Calculated properties

| formula | system | functional | electron affinity [eV] |
|---|---|---|---|
| wakefieldite (YVO4) | (110) facet, 10.1 Å thick layer | HSE | 4.33 |